Calculations on Mn on B's site in BN (F-43m) (charge +2, spin 1, about Td symmetry, nucleus: B with 4 N at 1.55 to 1.56 Å, 5.13 Å from the atom with the most spin, mean of 12 alike) with HSE06 (remark: in a test radical the isotropic part was over 25% off the all-electron value) yield a boron-11 hyperfine tensor eigenvalue closest to zero of 0.02 MHz, a boron-11 HFC principal value (second largest in magnitude) of 0.23 MHz, a boron-11 HFC principal value (largest in magnitude) of 0.54 MHz and a core polarisation term of the ¹¹B isotropic HFCC of 0.02 MHz.